Calculations on the reaction TiCl4 → TiCl3* + Cl* at a full inhibitor layer of acetic acid (bound by AcOH → C2H3O2* + ½ H2; 7.6 per nm²) on clean Ru(0001) surface (1.57 nm² of surface per supercell) with r2SCAN+rVV10 (remark: the inhibitors move aside, over an unknown barrier) yield a reacting Ti-Cl distance at the transition state of 2.91 Å and a reacting Cl-Ru distance at the transition state of 2.62 Å.